{"compound": "monoclinic WO3", "space_group": "P2_1/c, no. 14", "system": "native tungsten interstitial (W_i), defect formation energy minimized over growth conditions", "method": "r²SCAN with HSE06 band edges", "remark": "further charges may be stable", "defect formation energy at the valence band maximum (q = 0) [eV]": 2.54}
{"compound": "K2CaMnCl6", "space_group": "R-3", "method": "r²SCAN + SOC", "orbital moment μ_L of Mn for spins parallel to the c axis [μ_B]": 0.004, "local orbital moment on Mn for spin quantisation along the a axis [μ_B]": 0.004}
{"compound": "Im-3m Mo(100) on Ia-3 In2O3(100)", "method": "r²SCAN+rVV10", "interface dipole [eV]": -1.25}
{"compound": "Sr2Au2Zn3", "space_group": "C2/m, no. 12", "method": "r²SCAN", "unsigned quadrupole coupling constant (QCC) of Au [MHz]": 282, "max. NQR freq. (Au) [MHz]": 143}
{"compound": "Hf3SiO8", "space_group": "I-42m, no. 121", "system": "antisite hafnium on the silicon sublattice (Hf_Si), defect formation energy minimized over growth conditions", "method": "r²SCAN with HSE06 band edges", "remark": "further charges may be stable", "defect formation energy at the valence band maximum (q = 0) [eV]": 0.55}
{"compound": "CaIr2O6", "space_group": "P-31m, no. 162", "method": "r²SCAN", "unsigned quadrupole coupling constant (QCC) of Ir [MHz]": 129, "max. NQR freq. (Ir) [MHz]": 66.9}
{"compound": "EuSi2 on SiGe(001)", "method": "r²SCAN", "energy per unit interface area [J m-2]": 0.89}
{"compound": "CoFe2Se4", "space_group": "Cm, no. 8", "method": "r²SCAN + SOC", "orbital moment μ_L of Co for spins parallel to [−0.43 0 1] [μ_B]": 0.063}